Simulation summary

| compound | symmetry | system | method | remark | result |
|---|---|---|---|---|---|
| Ru(0001) with a quarter monolayer of atomic oxygen adsorbed at hcp hollows in a (2×2) arrangement | - | surface Ru atom (bonded to 9 Ru, and to O of the adsorbate; 1.2 Å below the adsorbate-free surface's top heavy atom) beside intact adsorbed HCOOH, coverage 0.99 × 10¹⁴ cm⁻² | r2SCAN ΔSCF on r2SCAN+rVV10 geometries | - | binding energy of the Ru 3d5/2 photoemission line (zero at the Fermi level, calibrated using one measured line) 279.73 eV; E_B(Ru 3d5/2) − E_B(substrate Ru 3d5/2) -0.26 eV; Ru 3d5/2 XPS shift due to initial-state effects, measured from the substrate's own peak -0.22 eV; relaxation contribution to the Ru 3d5/2 chemical shift with respect to the substrate peak -0.04 eV |
| transition state of the gas-phase reaction MoOF4 + Si(CH3)(OSiH3)3 → Mo(OSi(OSiH3)3)(CH3)F4 | - | singlet path; second reactant: a molecular model of a methyl; surface modeled: a low-k organosilicate | ωB97X-D3(BJ) | - | breaking Si–C bond length 2.20 Å; breaking-bond Si-C MBO 0.41; length of the developing molybdenum–carbon bond 2.28 Å; Mayer bond index for the forming Mo-C bond 0.79; length of the developing silicon–oxygen bond 1.98 Å; Mayer bond index for the forming Si-O bond 0.46 |
| bare Cu(111) surface | - | reaction Si(nBu)(OH)3 → Si(nBu)(OH)2* + OH* (Si(nBu)(OH)3 = butyltrihydroxysilane), 0.88 nm² supercell, gas pressure 10 Pa | transition-state theory on optB88-vdW//r2SCAN+rVV10 | r2SCAN+rVV10 missed its lab check on sticking probabilities; crowded by its periodic images; the product can fall back, so it assumes a further step that takes 1 s; with estimated vibrations | log10 of the net turnover frequency in s⁻¹ at 150 °C, neglecting competing reactions -15.6; log10 of the net turnover frequency in s⁻¹ at 250 °C, neglecting competing reactions -15.5; log10 of the net turnover frequency in s⁻¹ at 350 °C, neglecting competing reactions -15.4; log10 of the net turnover frequency in s⁻¹ at 450 °C, neglecting competing reactions -15.3 |
| a-InGaZnO (In:Ga:Zn = 2:2:1) | - | In atom (bonded to 5 O; 3.48 Å from the defect) at interstitial H (charge -1; as H on metal; nearest metals Ga at 1.8 Å, In at 2.0 Å, In at 2.7 Å, In at 3.0 Å and Ga at 3.0 Å) | r2SCAN | such values missed their lab check, which had only other elements; a learned potential made the glass; usually not the lowest form at this charge | ¹¹⁵In NQCC (C_Q) 125 MHz; asymmetry parameter of the nuclear quadrupole interaction 0.76 |
| V_O with added S near the a-Al2O3/a-InGaZnO4 interface | - | 1.2 Å into the a-Al2O3 from interface 1 | HSE06 | one site in one model | net spin moment, q = 0 0.00 μB; S–Al bond length, the shortest bond of the S atom, in charge state 0 2.198 Å; Q(S) from IAO analysis, charge state 0 -0.33 e |
| TaSi2 | P6222 | randomly placed Si atoms on Ta sites, 5.8 per 100 lattice sites, or 17% of the Ta sites | PBEsol | many defects may have changed form on relaxing | smallest nearest-neighbour separation between tantalum atoms 3.13 Å; d_min(Ta–Si) 2.55 Å; smallest nearest-neighbour separation between silicon atoms 2.28 Å |
| wurtzite AlN with Mg on 25% of the cation sites and Ta on 12.5% of the cation sites | - | (0001) film at +1% biaxial strain, one quasi-random Al30Mg12Ta6N48 cell | r2SCAN | the same calculation in HSE06 missed its lab check | calculated E_gap (counting any defect levels) 1.98 eV |
| c-In2O3 | - | complex formed by a vacancy on the indium sublattice and a gallium substitutional on indium (VIn–GaIn), charge 0, spin 1/2, on the In site with 6 O at a mean 2.19 Å and the In site with 6 O at a mean 2.19 Å, about C1 symmetry, nucleus: In with 6 O at 2.09 to 2.49 Å, 2.49 Å from the atom with the most spin | r2SCAN on HSE06 geometries | the isotropic part lacks core polarization | indium-115 isotropic HFC constant -33.5 MHz; ¹¹⁵In dipolar hyperfine coupling T (A∥ = A_iso + 2T) 0.40 MHz |